Calculated properties

| Compound | System | Theory | Remark | Initial-state O 1s core-level shift (CLS) from the mean O binding energy in the defect-free film [eV] | Defect-induced initial-state shift in the O 1s binding energy of the same atom [eV] |
|---|---|---|---|---|---|
| amorphous In-Ga-Zn oxide (In:Ga:Zn = 1:2:1) | O atom (of a hydroxyl; neighbours Ga at 1.81 Å (which has 4 O), In at 2.09 Å (5 O); H at 1.025 Å; 1.02 Å from the defect) at an O vacancy holding two H (charge +2; as one H on metal and a hydroxyl; the missing O was bonded to 1 Ga and 3 Zn; nearest metals Zn at 1.8 Å, Zn at 1.9 Å, Zn at 2.1 Å, Ga at 2.4 Å and In at 3.4 Å) | DFT-r2SCAN | not checked against measurements; a learned potential made the glass; without the cell's charged background, about 0.2 eV higher per unit of positive charge; with the core hole its sign may differ | 0.54 | 0.88 |
| amorphous InGaZnO$_{4}$ quenched at 270 K/ps | O atom (bonded to 3 In and 1 Zn; 2.56 Å from the defect) at an O vacancy holding one H (charge -1; as H on metal; the missing O was bonded to 2 In and 1 Ga; nearest metals Zn at 1.5 Å, In at 1.9 Å, Zn at 2.1 Å, Zn at 2.6 Å and Ga at 3.0 Å) | DFT-r2SCAN | not checked against measurements; a learned potential made the glass; metals trap two of the electrons, and in HSE06 such forms are almost never as stable as charge +1; includes a lasting rearrangement of the glass; without the cell's charged background, about 0.2 eV higher per unit of positive charge; with the core hole its sign may differ | 0.32 | 0.14 |
| amorphous In-Zn oxide (In:Zn = 1:1) | O atom (bonded to 3 In and 1 Zn; to 4 In without the defect; 2.44 Å from the defect) at an O vacancy holding two H (charge 0; as two H on metals; the missing O was bonded to 4 In; nearest metals In at 2.1 Å, In at 2.1 Å, In at 2.3 Å, In at 2.5 Å and In at 3.5 Å) | DFT-r2SCAN | not checked against measurements; a learned potential made the glass; includes a lasting rearrangement of the glass; with the core hole its sign may differ | -0.03 | 0.09 |
| a-GaZnO (Ga:Zn = 1:1) | O atom (bonded to 1 Ga and 3 Zn; 3.09 Å from the defect) at an O vacancy (charge 0; the missing O was bonded to 1 Ga and 3 Zn; nearest metals Zn at 1.5 Å, Ga at 1.7 Å, Zn at 1.8 Å, Zn at 2.5 Å and Ga at 3.3 Å) | DFT-r2SCAN | not checked against measurements; a learned potential made the glass; with the core hole its sign may differ | 0.09 | 0.01 |
| amorphous In-Ga-Zn oxide (In:Ga:Zn = 1:1:2) | O atom (bonded to 1 Ga and 2 Zn; 2.67 Å from the defect) at an O vacancy holding two H (charge 0; as two H on metals; the missing O was bonded to 1 In and 3 Zn; nearest metals Zn at 1.8 Å, In at 2.1 Å, Zn at 2.1 Å, Zn at 2.6 Å and Zn at 3.5 Å) | DFT-r2SCAN | not checked against measurements; a learned potential made the glass; with the core hole its sign may differ | -0.43 | -0.08 |
| amorphous In-Ga-Zn-O (In:Ga:Zn = 2:1:1) | O atom (bonded to 2 In, 1 Ga and 1 Zn; 3.88 Å from the defect) at interstitial H (charge -1; as H on metal; nearest metals Zn at 1.6 Å, In at 1.8 Å, In at 3.2 Å, In at 3.4 Å and Ga at 3.5 Å) | DFT-r2SCAN | not checked against measurements; a learned potential made the glass; usually not the lowest form at this charge; includes a lasting rearrangement of the glass; without the cell's charged background, about 0.2 eV higher per unit of positive charge; with the core hole its sign may differ | 0.56 | -0.03 |
| a-InGaO (In:Ga = 1:1) | O atom (bonded to 1 In and 2 Ga; 3.66 Å from the defect) at interstitial H (charge -1; as H on metal; nearest metals In at 1.8 Å, Ga at 2.3 Å, Ga at 2.9 Å, In at 3.0 Å and Ga at 3.2 Å) | DFT-r2SCAN | not checked against measurements; a learned potential made the glass; usually not the lowest form at this charge; without the cell's charged background, about 0.2 eV higher per unit of positive charge; with the core hole its sign may differ | -0.04 | -0.05 |
| amorphous In-Ga-Zn-O (In:Ga:Zn = 10:1:1) | O atom (bonded to 3 In; 3.59 Å from the defect) at an O vacancy (charge +2; the missing O was bonded to 3 In and 1 Zn; nearest metals Zn at 2.1 Å, In at 2.2 Å, In at 2.3 Å, In at 2.3 Å and Ga at 3.4 Å) | DFT-r2SCAN | not checked against measurements; a learned potential made the glass; without the cell's charged background, about 0.2 eV higher per unit of positive charge; with the core hole its sign may differ | 0.20 | 0.07 |
| a-InGaO (In:Ga = 3:1) | O atom (bonded to 2 In and 1 Ga; to 3 In and 1 Ga without the defect; 2.52 Å from the defect) at an O vacancy holding one H (charge -1; as H on metal; the missing O was bonded to 2 In and 1 Ga; nearest metals In at 2.0 Å, In at 2.0 Å, In at 3.4 Å, In at 3.4 Å and In at 3.5 Å) | DFT-r2SCAN | not checked against measurements; a learned potential made the glass; metals trap two of the electrons, and in HSE06 such forms are almost never as stable as charge +1; without the cell's charged background, about 0.2 eV higher per unit of positive charge; with the core hole its sign may differ | -0.24 | -0.36 |
| amorphous In-Ga-Zn-O (In:Ga:Zn = 1:3:2) | O atom (bonded to 2 Ga and 1 Zn; 3.38 Å from the defect) at interstitial H (charge +1; as a hydroxyl; nearest metals Ga at 2.5 Å, Zn at 2.6 Å, Zn at 2.6 Å, Zn at 2.7 Å and Zn at 2.7 Å) | DFT-r2SCAN | not checked against measurements; a learned potential made the glass; without the cell's charged background, about 0.2 eV higher per unit of positive charge; with the core hole its sign may differ | 0.14 | 0.05 |
| amorphous In-Ga-Zn-O (In:Ga:Zn = 5:1:3) | O atom (bonded to 1 Ga and 2 Zn; 3.26 Å from the defect) at an O vacancy holding one H (charge +1; as H on metal; the missing O was bonded to 2 In and 2 Zn; nearest metals Zn at 1.7 Å, In at 2.5 Å, In at 2.7 Å, Zn at 2.8 Å and Ga at 3.1 Å) | DFT-r2SCAN | not checked against measurements; a learned potential made the glass; includes a lasting rearrangement of the glass; without the cell's charged background, about 0.2 eV higher per unit of positive charge; with the core hole its sign may differ | -0.56 | 0.06 |
| amorphous In-Ga-Zn-O (In:Ga:Zn = 3:1:1) | O atom (neighbours Zn at 1.95 Å (which has 4 O), Zn at 1.96 Å (4 O), Zn at 2.05 Å (4 O), In at 2.23 Å (6 O); 2.9 Å from the defect) at an O vacancy (charge +2; the missing O was bonded to 2 In and 2 Zn; nearest metals In at 2.0 Å, Zn at 2.3 Å, Zn at 2.3 Å, In at 3.0 Å and Zn at 3.4 Å) | DFT-r2SCAN | not checked against measurements; a learned potential made the glass; includes a lasting rearrangement of the glass; without the cell's charged background, about 0.2 eV higher per unit of positive charge; with the core hole its sign may differ | 0.61 | 0.76 |
| amorphous In-Ga-Zn oxide (In:Ga:Zn = 1:3:6) | O atom (bonded to 2 Ga and 1 Zn; 3.44 Å from the defect) at an O vacancy holding one H (charge +1; as H on metal; the missing O was bonded to 1 In and 2 Zn; nearest metals Zn at 1.9 Å, In at 2.1 Å, Zn at 2.4 Å, Zn at 3.0 Å and Zn at 3.0 Å) | DFT-r2SCAN | not checked against measurements; a learned potential made the glass; without the cell's charged background, about 0.2 eV higher per unit of positive charge; with the core hole its sign may differ | 0.51 | 0.34 |
| a-InZnO (In:Zn = 1:5) | O atom (bonded to 1 In and 3 Zn; 3.20 Å from the defect) at interstitial H (charge -1; as a hydroxyl; nearest metals Zn at 2.3 Å, Zn at 2.3 Å, Zn at 2.6 Å, Zn at 2.7 Å and Zn at 2.9 Å) | DFT-r2SCAN | not checked against measurements; a learned potential made the glass; it may ionize in a larger cell; metals trap two of the electrons, and in HSE06 such forms are almost never as stable as charge +1; without the cell's charged background, about 0.2 eV higher per unit of positive charge; with the core hole its sign may differ | -0.12 | 0.04 |
| amorphous Ga-Zn oxide (Ga:Zn = 1:5) | O atom (bonded to 1 Ga and 2 Zn; 3.28 Å from the defect) at an O vacancy holding one H (charge +1; as H on metal; the missing O was bonded to 4 Zn; nearest metals Zn at 1.8 Å, Zn at 1.9 Å, Zn at 1.9 Å, Zn at 2.7 Å and Ga at 3.8 Å) | DFT-r2SCAN | not checked against measurements; a learned potential made the glass; without the cell's charged background, about 0.2 eV higher per unit of positive charge; with the core hole its sign may differ | 0.03 | 0.21 |
| amorphous In-Ga-Zn-O (In:Ga:Zn = 4:2:3) | O atom (bonded to 1 In, 1 Ga and 1 Zn; 3.17 Å from the defect) at interstitial H (charge -1; as a hydroxyl; nearest metals Ga at 2.3 Å, Zn at 2.5 Å, Zn at 2.5 Å, Zn at 2.5 Å and Ga at 2.6 Å) | DFT-r2SCAN | not checked against measurements; a learned potential made the glass; it may ionize in a larger cell; metals trap two of the electrons, and in HSE06 such forms are almost never as stable as charge +1; without the cell's charged background, about 0.2 eV higher per unit of positive charge; with the core hole its sign may differ | -0.07 | 0.05 |